1. Ir$_4$CuAl$_2$Ga (Fmm2): HISS (remark: doubtful: it includes the strain energy of another functional's geometry) mixing enthalpy with respect to I4/mmm Ir$_4$CuGa$_3$ and I4/mmm Ir$_4$CuAl$_3$ 7.077 meV atom⁻¹